Computed values

Formula  Symmetry  System  Method  Remark  Result  observed
zinc blende cadmium(II) telluride  -  missing Cd atom complexed with an As dopant on a Te site (v_Cd–As_Te)  DFT (r2SCAN)  As_Te–v_Cd(+2) can rearrange into a lower defect; the host may rearrange around As_Te–v_Cd(-1); As_Te–v_Cd can rearrange into a lower defect  E(+2/-1) - E_VBM 0.34 eV  -
GdOSn  No. 129  -  DFT (r2SCAN)  -  nearest-neighbour bond length d(Gd–O) 2.27 Å; Sn–Sn nearest-neighbor distance 3.07 Å  -
CuNbO3  No. 14  Nb-on-Cu antisite (Nb_Cu)  r2SCAN with HSE06 band edges  further charges may be stable  E(+4/+2) - E_VBM 1.66 eV; E_CBM - E(+4/+2) 0.16 eV  -
Co2Sn3Te3 (10-11) surface  No. 148  terminated by a half layer of Sn2Te2 over SnTe2, from the bulk band edges  hybrid DFT (HSE06)  -  ionization energy 5.08 eV  -
MnO4Sb2  No. 135  -  r2SCAN+U  -  E_hull 0.0 meV atom⁻¹; theoretical density 5.22 g/cc; spin-orbit-corrected formation energy per atom -1.662 eV/atom  density 5.31 g/cm³ (Pb3O4 type, X-ray density)
beta1-AlCu3  No. 225  dilute Sn dopant  DFT (r2SCAN)  it replaces Al; with a chemical potential of -0.61 eV for the replaced atom  ΔH_sol (elemental solute reference) 0.58 eV  -
B12MgSi2 (001) surface  No. 62  terminated by MgB6 over Si, from the bulk band edges  DFT (r2SCAN)  -  ionization energy 5.30 eV  -
Ca3I8Mg  No. 166  -  r2SCAN+rVV10  -  E_hull 11 meV atom⁻¹; energy of cohesion 3.36 eV/atom; theoretical density 4.11 g/cc; spin-orbit-corrected formation energy per atom -1.662 eV/atom  -
GaOSbSr (11-20) surface  No. 186  terminated by GaOSbSr over GaOSbSr  DFT (r2SCAN)  -  surface energy σ 0.57 J m-2  -
double perovskite In2MnNiO6 (111) surface  -  terminated by 3 O over O, from the bulk band edges  r2SCAN+U  -  electron affinity (EA) 4.84 eV  -
Na4CdU3N8  R-3m  Nb on U's site  r2SCAN with HSE06 band edges  further charges may be stable  E(+3/-1) - E_VBM 0.52 eV; E_CBM - E(+3/-1) 1.75 eV  -
Li3S4TiTl  No. 215  F dopant on a S site (F_S), in the growth that favours it most  r2SCAN+rVV10 with HSE06 band edges  -  ΔEf(q = +1) with the Fermi energy at the VBM -0.66 eV; ΔEf(q = 0) with the Fermi energy at the VBM 2.01 eV; ΔEf(q = -1) with the Fermi energy at the VBM 5.49 eV  -
Ag2AlGaS4 (101) surface  No. 82  terminated by S over Al, from the bulk band edges  hybrid DFT (HSE06)  -  electron affinity (EA) 4.09 eV  -
Hf2GaN  R-3m  (10-11) surface, ending in half a plane of N over Hf  DFT (r2SCAN)  -  surface energy σ 1.83 J m-2  -
caesium hexachlorogermanate (331) surface  No. 225  terminated by 2 Cl over CsCl  r2SCAN+rVV10  -  surface energy σ 0.21 J m-2  -
La2Mn2O3Se2 (103) surface  No. 139  terminated by MnO over Se, from the bulk band edges  hybrid DFT (HSE06)  -  electron affinity (EA) 2.05 eV  -
lithium hexafluorotantalate  No. 148  native Li interstitial (Li_i)  r2SCAN with HSE06 band edges  further charges may be stable  FWHM at room temperature of the luminescence from hole capture by a centre of charge 0 0.56 eV  -
ZnSn(Sb0.625P0.375)2  No. 122  random-alloy phase  r2SCAN+rVV10  -  ΔEf -0.11 eV/atom  -
Ga4O8Ti  No. 12  Ga-on-Ti antisite (Ga_Ti)  r2SCAN with HSE06 band edges  -  zero-phonon line for electron capture in charge state 0 3.04 eV; Franck-Condon shift dFC for capture of an electron by a center of charge 0 1.15 eV; mean phonon energy ħω for electron capture at q = 0 54 meV; HR factor S, lower limit (e⁻ capture, charge state 0) 21.2; classical activation energy for non-radiative electron capture by a centre of charge 0 0.77 eV; emission peak energy for radiative electron capture in charge state 0 1.89 eV  -
hafnium(IV) oxide  No. 29  interstitial H atom complexed with a Sr dopant on a Hf site (H_i–Sr_Hf)  PBE0  -  E(-1/-3) - E_VBM 4.53 eV  -
BiPd  No. 194  neutral missing Bi atom (v_Bi), Bi-rich  DFT (r2SCAN)  -  formation energy before relaxation 2.10 eV; change in net magnetic moment 0.0 μB  -
Al4Se7Sn  No. 7  N dopant on a Se site (N_Se), site 2a at 0.21 0.24 0.93, in the growth that favours it most  r2SCAN+rVV10 with HSE06 band edges  further charges may be stable  ΔEf(q = 0) with the Fermi energy at the VBM 2.21 eV; ΔEf(q = -1) with the Fermi energy at the VBM 2.81 eV  -
hexagonal lanthanum sesquioxide  No. 164  Na_i diffusion, charge state +1  hybrid DFT (HSE06)  -  migration barrier in the (0 0 1) plane 1.45 eV  -
luzonite Ga0.75Al0.25As  -  O dopant on an As site (O_As)  r2SCAN with HSE06 band edges  further charges may be stable  E(+1/-1) - E_VBM 1.09 eV; E_CBM - E(+1/-1) 0.57 eV  -
AsBiLa3O (001) surface  No. 11  terminated by O over La and, on the other side, terminated by Bi over La  r2SCAN+rVV10  -  avg. surface energy γs 0.75 J m-2; average isotropic surface stress (positive = tensile) 0.6 N/m  -
BaGeO6Te  No. 188  native Te interstitial (Te_i)  r2SCAN with HSE06 band edges  -  unpaired electron count at charge +4 0.00; unpaired electron count at charge +3 1; unpaired electron count at charge +2 0.00; unpaired electron count at charge +1 1; unpaired electron count at charge 0 0.00  -
monoclinic C5Nb6  -  dilute Cu dopant  DFT (r2SCAN)  it replaces C; with a chemical potential of -1.19 eV for the replaced atom  ΔH_sol (elemental solute reference) 2.05 eV  -
Ba2O5W (101) surface  No. 62  terminated by 2 O over Ba  DFT (r2SCAN)  -  O surface-atom displacement along the outward normal, referenced to the slab center -0.05 Å  -
B2 RuTi (111) surface  No. 221  terminated by Ru over Ti and, on the other side, terminated by Ti over Ru  DFT (r2SCAN)  -  avg. surface energy γs 3.12 J m-2; average isotropic surface stress (positive = tensile) 2.2 N/m  -
K2GeF6  P63mc  (10-10) surface, ending in half a plane of K over F  DFT (r2SCAN)  -  K surface-atom displacement along the outward normal, referenced to the slab center -0.34 Å  -
Mg4ZnO5  C2/m  Li on Zn's site, in the growth that favours it most  r2SCAN with HSE06 band edges  further charges may be stable  energy of defect formation with the Fermi level at the gap centre -0.77 eV  -
Al2Eu (110) surface  No. 227  terminated by a half layer of Al over EuAl  DFT (r2SCAN)  -  Al surface-atom displacement along the outward normal, referenced to the slab center -0.23 Å  -